Calculated properties

| Crystal | Case | Theory | Remark | (+/−) transition level below the conduction band [eV] |
|---|---|---|---|---|
| F_O in a-InGaZnO$_4$ | where the host O had one 1.91 Å bond to Zn and three bonds to In of 2.09, 2.18 and 2.27 Å | HSE06 (relaxed in HSE06) | a learned potential made the glass; not checked against measurements; one site in one model | -0.38 |